First-principles data

Formula  Symmetry  Functional  γ [mJ/(mol K²)]
ZrOsSb  F-43m  PBEsol with the coupling to phonons  16.49